Calculated properties

Compound; Symmetry; Case; Functional; Wad on sapphire(0001) (relaxed and evaluated with an ML potential, no DFT relaxation) [J/m^2]; Ratio of work of adhesion on sapphire(0001) to work of cohesion (computed and relaxed with a machine-learning potential, not DFT)
tetragonal Ti8N5; P-4m2, tetragonal; partner: sapphire(0001); a learned potential, on a structure that it relaxed and DFT didn't; 2.14; 0.38